First-principles data

When CsCl-type rubidium bromide (+2.25% uniaxial strain along [110], other dimensions held) is calculated with SevenNet-l3i5+D3(BJ) (machine-learned potential), the strain energy is 1.467 meV atom⁻¹ and the tension-positive uniaxial stress is 0.579 GPa.

We ran GGA-PBE on L11 NiCu (R-3m) (at 1.5 GPa) and found that its avg. Fermi velocity vF is 3.442 10⁵ m/s and its maximum spin magnetic moment on a single atom is 0.163 μB.

We ran TPSS on SnSiO4 (#14) and found that its harmonic mean of the directional hole effective masses is 1.426 m_0.

When In6MoO12 (#148) is calculated with SCAN (remark: doubtful), the average electron effective mass is 0.29 m_0.